DFT results

Hf3BC3 (P4/mmm)
functional: PET-OMAD-S (machine-learned potential)
ΔH_f: -0.84 eV/atom